Computed values

Task: estimate the DFT (PBE) result for the (110) surface of AlSb [F-43m] (13.2 Å film).
Answer: surface formation energy 0.55 J/m^2

Q: What does SevenNet-0 (machine-learned potential) give for the Al$_{2}$AsGa$_{3}$Sb$_{4}$(100) surface [No. 44] (6.4 Å thick) (remark: doubtful: the cell's symmetry or starting geometry may have kept it from a lower structure)?
A: The surface formation energy is 0.41 J/m^2.

Q: What does MACE-MPA-0 (machine-learned potential) give for the (110) surface of TiWSi4 [F222] (8.0 Å film)?
A: The surface formation energy is 2.39 J/m^2.

Task: estimate the PET-OMAD-S+D3(BJ) (machine-learned potential) result for the (110) surface of rutile SnO2 [P42/mnm] (10.1 Å film).
Answer: surface formation energy 1.55 J/m^2

Task: estimate the MACE-MPA-0 (machine-learned potential) result for the CoFe$_{2}$Ni(100) surface [No. 51] (7.0 Å thick).
Answer: surface formation energy 2.40 J/m^2

Task: estimate the PET-MAD-S 1.6 (machine-learned potential) result for the AuCu3-type In$_{3}$Y(111) surface (10.5 Å thick).
Answer: surface formation energy 0.81 J/m^2

Q: What does RPBE give for the CoMoSi(110) surface [No. 216] (7.8 Å thick) (remark: doubtful: it includes the strain energy of another functional's geometry)?
A: The surface formation energy is 1.74 J/m^2.

Task: estimate the DFT (PBE) result for the (110) surface of CsKF2 [P4/mmm] (5.8 Å film).
Answer: surface formation energy 0.09 J/m^2

Task: estimate the BLYP result for the Mo$_{2}$N$_{3}$Zr(010) surface [No. 36] (22.5 Å thick) (remark: doubtful: it includes the strain energy of another functional's geometry).
Answer: surface formation energy 1.41 J/m^2

Task: estimate the PBE+D4 result for the Cd$_{2}$SSe(11$\bar{2}$0) surface [No. 160] (4.2 Å thick) (remark: doubtful: it includes the strain energy of another functional's geometry).
Answer: surface formation energy 0.42 J/m^2

Task: estimate the DFT (LDA) result for the (11-20) surface of ScBC [P63/mmc] (4.4 Å film) (remark: doubtful: it includes the strain energy of another functional's geometry).
Answer: surface formation energy 2.87 J/m^2

Task: estimate the SevenNet-l3i5 (machine-learned potential) result for the Hg$_{2}$MgTe$_{3}$(100) surface [No. 119] (6.9 Å thick).
Answer: surface formation energy 0.16 J/m^2